Computed values

compound; symmetry; system; functional; remark; result
O-vacancy defect in an a-Ga-Zn-O film composition of Ga:Zn = 1:5 (atomic); -; -; HSE06; "a learned potential made the glass; not checked against measurements; the RPA puts such levels lower in energy"; standard deviation across samples of the thermodynamic (+2/0) transition level, each charge state at its most stable site 0.18 eV
4H-carborundum; -; substitutional iridium impurity at the silicon site, 4H polytype, charge -1, spin 1, on the hexagonal site of Si, about Cs symmetry, nucleus: Si with 4 C at 1.85 to 1.90 Å, 3.08 Å from the atom with the most spin, mean of 2 alike; PBEsol on HSE06 geometries; the ground state is unsure; N↑ − N↓ in the atom's Voronoi cell 0.041 electrons
melt-quenched amorphous InGaZnO4 (quench rate 3 K/ps); -; "O atom (bonded to 2 In and 2 Ga; 3.71 Å from the defect) at an O vacancy holding one H (charge -1; as H on metal; the missing O was bonded to 3 Ga; nearest metals Ga at 1.7 Å, Ga at 2.0 Å, Ga at 2.2 Å, Ga at 3.0 Å and Zn at 3.3 Å)"; r2SCAN; "such values missed their lab check; a learned potential made the glass; metals trap two of the electrons, and in HSE06 such forms are almost never as stable as charge +1"; "¹⁷O C_Q 3.12 MHz; quadrupole asymmetry parameter η 0.27"
SiH2I2(ads) → SiHI2(ads) + H(ads) on Si-terminated tetragonal MoSi2(112), N(CH3)2-precovered at 4.0 nm⁻²; -; in-plane cell area 1.24 nm²; harmonic transition-state theory on rev-vdW-DF2; "this method missed its lab check on clean surfaces' barriers; the surface itself rearranges"; log10(k_rev/s⁻¹) at 300 °C, per site at unit coverages 4.0
a-In–Ga–Zn–O with cation ratio In:Ga:Zn = 1:4:1; -; "O atom (bonded to 2 Ga and 1 Zn; 3.69 Å from the defect) at an O vacancy holding two H (charge +2; as one H on metal and a hydroxyl; the missing O was bonded to 1 In, 1 Ga and 1 Zn; nearest metals Ga at 2.0 Å, In at 2.2 Å, Zn at 2.2 Å, Ga at 3.2 Å and Ga at 3.8 Å)"; r2SCAN; "such values missed their lab check; a learned potential made the glass"; "¹⁷O C_Q 4.43 MHz; quadrupole asymmetry parameter η 0.87"
Ge4Se3S; P-1; Bi on S's site, an ordered alloy, in the growth that favours it most, with chemical potentials relative to the elements of -0.37 eV for Bi and -0.6 eV for S; r2SCAN+rVV10 with HSE06 band edges; "the defect may not keep this charge in a larger cell; not checked against measurements"; "formation energy at the VBM for charge state +3 2.05 eV; formation energy at the VBM for charge state +2 1.78 eV"
gas-phase dissociative electron attachment e⁻ + Co(acac)(C2H4) → Co(acac)⁻ + C2H4; -; acac: acetylacetonato; ωB97M-V//ωB97X-D3(BJ); not checked against measurements; thermochemical reaction threshold ΔE(0 K) 1.24 eV
gaseous CoEt(CO)4; -; name: tetracarbonyl(ethyl)cobalt; ωB97M-V//ωB97X-D3(BJ); -; "Co 3d contribution to the orbital from which the electron is removed in vertical ionisation 66 %; C 2p contribution to the orbital from which the electron is removed in vertical ionisation 14 %; O 2p contribution to the orbital from which the electron is removed in vertical ionisation 10 %; C 2s contribution to the orbital from which the electron is removed in vertical ionisation 5 %; r_rms of the orbital vacated on vertical ionisation 1.4 Å"
an N vacancy with added F near the interface of Si3N4 on Si(001); -; 3.7 Å into the amorphous Si3N4 from interface 1; HSE06; "one site in one model; one charge is only metastable; this method missed its lab check"; defect level (+1/0) above E_V of silicon -0.66 eV
amorphous In-Ga oxide (In:Ga = 1:1); -; "O atom (bonded to 2 In and 1 Ga; 3.52 Å from the defect) at interstitial H (charge -1; as a hydroxyl; nearest metals Ga at 2.6 Å, In at 2.7 Å, In at 2.9 Å, In at 2.9 Å and Ga at 2.9 Å)"; HSE06 on r2SCAN geometries; "such values missed their lab check; a learned potential made the glass; metals trap two of the electrons, and in HSE06 such forms are almost never as stable as charge +1"; ¹⁷O C_Q 5.44 MHz
molybdenite (moly disulfide); P6_3/mmc, #194; complex formed by a substitutional nitrogen impurity at the sulfur site and a substitutional carbon impurity at the sulfur site, 2H polytype, at the measured lattice, charge -1, C3v symmetry, local vibrational mode: the 3rd highest of 4, 2-fold degenerate; HSE06; -; harmonic frequency ω 660 cm-1
the reaction BHOC(CH3)(CHC(CH3)(O))* → BOC(CH3)(CHC(CH3)(O))* + H* on Rh(100); -; -; harmonic transition-state theory on r2SCAN+rVV10//rev-vdW-DF2; "the same calculation in rev-vdW-DF2 missed its lab check on barriers; a bond is so stretched that an adsorbate may be little more than its pieces"; "log10(k_f/s⁻¹) at 200 °C 13.0; log10(k_f/s⁻¹) at 300 °C 13.1; log10(k_f/s⁻¹) at 400 °C 13.1"